First-principles data

Crystal  Symmetry  Case  Method  Remark  Result
dissociation of adsorbed Mo(C2H5)F3 into adsorbed Mo(C2H5)F2 and F on Mo(110)  -  -  harmonic transition-state theory on rev-vdW-DF2  this method missed its lab check on barriers; the saddle has no imaginary mode on a rigid slab  log10(kf/s⁻¹) at 200 °C 8.7; log10(kf/s⁻¹) at 300 °C 9.5; log10(kf/s⁻¹) at 400 °C 10.1; log10 of the backward rate constant in site⁻¹ s⁻¹ at 300 °C and unit coverages 8.6
amorphous form of InGaZnO4  -  In atom (bonded to 5 O; 3.46 Å from the defect) at interstitial H (charge +1; as a hydroxyl; nearest metals Ga at 2.4 Å, Zn at 2.5 Å, In at 2.7 Å, Ga at 2.8 Å and In at 3.1 Å)  r2SCAN  not checked against measurements; a learned potential made the glass; without the cell's charged background, about 0.2 eV higher per unit of positive charge; with the core hole its sign may differ  initial-state In 1s core-level shift (CLS) from the mean In binding energy in the defect-free film 0.25 eV; initial-state contribution to the In 1s binding energy shift, referenced to the same atom with no defect present 0.01 eV
gaseous Co(CO)2(NO)(NH3)  -  name: amminedicarbonyl(nitrosyl)cobalt  B2GP-PLYP-D3(BJ)//ωB97X-D3(BJ)  not checked against measurements; the ion is at best metastable  EA (adiabatic) -0.14 eV; negative-ion vertical detachment energy 0.53 eV
orthorhombic NiSi  Pnma, #62  Si_Ni-V_Ni pair  PBEsol + transition-state theory with r²SCAN vibrations  the same calculation in r2SCAN missed its lab check on diffusion in compounds; a lower path may exist  lg D of the migrating defect in the [010] direction (b axis), D in cm² s⁻¹, 300 °C -19.5
niobium at the coincidence-lattice interface between the (001) faces of Mo and TiN  -  solute at an Mo site, 2.9 Å from the interface plane, 0.79 nm² of interface per solute atom, matching 8:9 surface unit cells, rotated 45°, TiN at -0.7% and -0.7% strain  r2SCAN  not checked against measurements; an idealized interface, with no sites tried inside the TiN  solute binding energy relative to a substitutional site in bulk Mo, negative if bound 0.04 eV
AlH(CH3)2F* + RuF4* → Al(CH3)2F* + RuHF4* on RuAl(100) (Al termination)  -  -  harmonic transition-state theory on optB88-vdW//rev-vdW-DF2  the same calculation in rev-vdW-DF2 missed its lab check on barriers; the barrier may be too low, as DFT didn't follow the whole path; a much lower path may exist  log10(kf/s⁻¹) at 200 °C, per site at unit coverages -0.9; log10(kf/s⁻¹) at 300 °C, per site at unit coverages 1.6; log10(kf/s⁻¹) at 400 °C, per site at unit coverages 3.3; log10 of the backward rate constant in site⁻¹ s⁻¹ at 300 °C and unit coverages 6.6
an isolated pair of neutral P and Rb atoms  -  lowest electronic state found, spin-unrestricted  scalar-relativistic MP2  unlike r2SCAN's  excess of α over β electrons at an interatomic distance of 2.2 Å 0.00
reaction Rh(cod)(Cp)* → Rh(cod)* + (Cp)* on Rh(111)  -  cod: 1,5-cyclooctadiene  rev-vdW-DF2  this method missed its lab check; the path may rise further; only an estimate, as no saddle converged  activation barrier relative to the adsorbed reactant 0.47 eV; transition-state energy referenced to the vapour-phase reactant -1.07 eV
α-Al2O3  -  carbon-for-oxygen substitution, charge -1, spin 1/2, about C2 symmetry, nucleus: O with 4 Al at 1.80 to 2.09 Å, 2.64 Å from the atom with the most spin, mean of 2 alike  r²SCAN on HSE06 geometries  -  Voronoi spin population of the atom 0.005 electrons
orthorhombic V2B3  Cmcm, #63  single-crystalline, specularity parameter p = 0, average over crystal orientations  PBEsol + a Boltzmann size-effect model  not checked against measurements; its bulk resistivity comes from a calculation that missed its lab check  film resistivity ρ at t = 5 nm, T = 295 K 22.1 micro-ohm cm; film resistivity ρ at t = 10 nm, T = 295 K 17.0 micro-ohm cm; film resistivity ρ at t = 20 nm, T = 295 K 14.2 micro-ohm cm; film resistivity ρ at t = 50 nm, T = 295 K 12.6 micro-ohm cm
bare monoclinic HfO2(-111)  -  reaction AlMe3 → AlMe2* + Me* (dissociative adsorption), lateral cell size 1.31 nm²  RPBE//r²SCAN+rVV10  not checked against measurements  E_ads before reaction (negative = bound) -0.86 eV; reaction energy ΔEr with respect to the isolated reactants -0.31 eV
clean Ru(0001)  -  reaction acetone → C3H5O* + H* (by C-H scission), slab cell with a surface area of 1.01 nm²  optB88-vdW//r²SCAN+rVV10  r2SCAN+rVV10 missed its lab check on barriers  transition-state energy relative to the adsorbed state 0.51 eV; apparent activation energy relative to the separated reactants -0.54 eV
monoclinic (P21/c) Hf0.5Zr0.5O2 with Ca on 3.12% of the cation sites, compensating vacancies on 1.56% of the O sites and uncompensated vacancies on 3.12% of the O sites  -  stress-free, one quasi-random Zr16Hf15CaO61 cell  r²SCAN+rVV10  -  effective CN of Ca 5.9; mean interatomic distance from Ca to its bonded neighbors 2.285 Å; effective CN of Hf 6.5; mean interatomic distance from Hf to its bonded neighbors 2.119 Å; effective CN of Zr 6.4; mean interatomic distance from Zr to its bonded neighbors 2.139 Å
free-standing (110) slab of polar orthorhombic (Pca21) ZrO2 with 4 cation layers  -  polar axis ∥ c, adsorbate-free  r²SCAN+rVV10  not checked against measurements; the k-mesh can miss a band edge  average ionization potential of the two surfaces 6.00 eV; electron affinity E_vac − EC (avg. of both sides) 1.92 eV; calculated VBM–CBM gap (counting any surface states) 4.09 eV
diamond cubic Si  Fd-3m, #227  hafnium at an interstitial site, charge 0, spin 1, about C3v symmetry, nucleus: Si with 4 Si at 2.33 to 2.35 Å, 4.54 Å from the atom with the most spin, mean of 6 alike  r²SCAN on HSE06 geometries  the ground state is unsure; sensitive to the k-mesh  Voronoi spin population of the atom 0.009 electrons
gaseous NbF4⁻  -  singlet, anion of: niobium tetrafluoride  PBE0-D3(BJ)//ωB97X-D3(BJ)  -  S–T gap E_triplet − E_singlet (without ZPVE) 0.20 eV
freestanding (011)-oriented monoclinic Hf0.5Zr0.5O2 (P21/c) thin film with a thickness of 8 cation layers  -  alternate-plane Hf/Zr ordering, ε_biaxial = -1.5%, bare surfaces  r²SCAN+rVV10  not checked against measurements  surface formation energy (mean of both faces, relative to the equally strained crystal) 1.92 J/m2; energy with respect to strain-free monoclinic bulk (P21/c) 561.1 meV per cation; bulk energy change from the unstrained monoclinic (P21/c) phase to the parent crystal at the slab's strain 16.0 meV per cation; size of the vacuum-level shift from one face to the other 0.13 eV
hexagonal Al3Zr4  P6/mmm, #191  oxygen at an interstitial site  LAK + defect scattering theory  not checked against measurements  Tr(Δρ0)/(3c) (c → 0) 19.6 μΩ cm per at.%
elementary step SiH3SiH2SiH2* + * → SiH3SiH2* + SiH2* on tetragonal WSi2(112) with Si termination  -  -  rev-vdW-DF2  not checked against measurements  reaction energy at infinite separation of the adsorbed species -0.56 eV
a 2-atom Mo cluster on W(110)  -  lowest flat-lying form  r²SCAN+rVV10  -  shortest intracluster Mo–Mo distance 2.43 Å; distance to the nearest surface W atom 2.45 Å; Q_Bader of the cluster -0.15 e; net Hirshfeld spin moment of the cluster 0.0 μB; metal–support adhesion energy of the whole cluster, with the free cluster held in its adsorbed shape (positive if bound) 8.75 eV
Si dangling bond (backed by one Ge, one O and one Si) with added O near the interface of HfO2/SiO2 on Si0.75Ge0.25(001) strained to Si  -  0.6 Å from interface 1 into the Si0.75Ge0.25, whose upper (001) face abuts SiO2  HSE06  one site in one model; the site was built around H, so may be tight; a lower structure may be missing; the passivant also bonds to other atoms; not checked against measurements  reaction energy ΔE of passivation by atom exchange with O2 molecules, for a Fermi level in the middle of the Si0.75Ge0.25 band gap (ΔE < 0 if exothermic) -3.40 eV; passivation reaction energy (negative if exothermic) from H2O, releasing H2 (Fermi level at mid-gap of Si0.75Ge0.25) -0.78 eV
gaseous PH2Br  -  name: bromophosphine  binary-encounter-Bethe (BEB) theory on Hartree-Fock orbitals with an ωB97M-V threshold  not checked against measurements  peak total electron-impact ionisation cross-section 8.36 Å²; electron energy at the ionization cross section maximum 61 eV
amorphous SiO2  -  reaction Si-O + HCl → Si-Cl + H-O of one molecule with one Si-O bond, at one 1.61 Å bond picked as typical, with the attacked Si bonded to 4 O, and the leaving O to 2 Si at an angle of 158° to the bond  r²SCAN on r²SCAN+rVV10 geometries  barely checked against measurements; a learned potential made the glass; probably about 0.2 eV too low, to judge by coupled cluster on molecules  ΔE‡ (relative to the separated gas molecule and glass) 1.77 eV; activation energy relative to the molecule's lowest-energy state next to the bond 1.48 eV
gaseous Re(OH)4  -  name: tetrahydroxorhenium  ωB97M-V//ωB97X-D3(BJ)  a ground state's spin is unsure  energy of the relaxed anion relative to the anion at the neutral geometry -0.47 eV
gas-phase dissociation TiMeF3 → TiMeF2 + F  -  -  B2GP-PLYP-D3(BJ)//ωB97X-D3(BJ)  not checked against measurements  BDE at 0 K 6.03 eV
vacant N site close to the coherent, pseudomorphic Al0.25Ga0.75N/GaN(0001) interface  -  3.5 Å into the Al0.25Ga0.75N from interface 1, the Ga-face (0001) of GaN against Al0.25Ga0.75N, site bonded to 1 Al + 3 Ga  HISS  one site in one model; shallow levels aren't counted  most stable defect charge state with the Fermi energy at the valence-band maximum of GaN 3 e; lowest-energy charge state with the Fermi level at the GaN CBM -1 e
gas-phase oxidative addition Pt(CH3)2(cod) + Si2H6 → Pt(SiH3)2(CH3)2(cod)  -  cod: 1,5-cyclooctadiene  PBE0-D3(BJ)//ωB97X-D3(BJ)  the same calculation in ωB97M-V missed its lab check on transition metals' reaction enthalpies  ΔHr(T = 298 K) -36.4 kJ/mol
gaseous NbMe5  -  name: pentamethylniobium  ωB97M-V//ωB97X-D3(BJ)  not checked against measurements  vertical ionisation energy (VIE) 9.01 eV; IP_ad 7.84 eV; EA (vertical) 0.61 eV; EA (adiabatic) 0.96 eV; negative-ion vertical detachment energy 1.22 eV
Ti-doped tetragonal ZrO2 (P42/nmc) with 12.5% of the cation sites substituted  -  epitaxially strained to the (001) plane of the polar phase at -2% biaxial strain, in its own lowest-energy orientation, single Zr28Ti4O64 SQS  r2SCAN  the same calculation in r2SCAN+rVV10 missed its lab check; the tetragonal cell is distorted, and is tetragonal only on average  orientationally averaged static dielectric constant, clamped cell 46.2; out-of-plane static permittivity at fixed strain, fourfold axis in plane 67.4; smallest eigenvalue of the static εr tensor at zero strain change 19.3; middle eigenvalue of the static dielectric tensor at fixed strain 50.0; largest principal static dielectric constant at fixed strain 69.3
organosilicate glass (SiCOH) with CH3/Si = 2/3 (Si27C18O45H54 model)  -  one Cl2 molecule, most stable site in a single supercell, center 2.81 Å from the nearest unperturbed host atom, shortest guest–host distance d(Cl–O) = 2.67 Å, static  r²SCAN+rVV10  the glass is a bond-switching model; for the intact gas, which may also react with the glass  highest harmonic frequency from the guest-only partial Hessian 520 cm⁻¹; harmonic vibrational frequency of the guest's 2nd highest mode with the glass atoms frozen 110 cm⁻¹; 3rd highest harmonic normal-mode frequency of the gas species with the glass network fixed 100 cm⁻¹; 4th highest harmonic frequency of the guest (host atoms fixed) 80 cm⁻¹; 5th highest harmonic frequency of the guest (host atoms fixed) 60 cm⁻¹; 6th highest harmonic frequency of the guest (host atoms fixed) 60 cm⁻¹
cubic Ge  Fd-3m, #227  interstitial oxygen atom at a 30° Shockley partial dislocation, Burgers vector 1/6⟨112⟩, line along ⟨110⟩, glide plane (111), core structure: glide set, with its core atoms paired along the line, one defect per 16.1 Å of line  r2SCAN  this method missed its lab check in Si  segregation energy to the dislocation for charge state 0, sign chosen so that positive means attraction 0.81 eV
substitutional Si_Hf defect at the (100) 180° domain wall of Pca2_1 HfO2  -  same tetragonal distortion in both domains, no polar-layer offset, q = 0, defect at nonpolar parent coordinates (0, 0, 0), 51 Å² of DW per defect  HSE06 on r²SCAN+rVV10 geometries  not checked against measurements; the fixed cell favours places midway through a step; the wall is held partway through a step, so it depends on the defects' spacing  domain-wall binding energy of the defect (positive = bound) 0.695 eV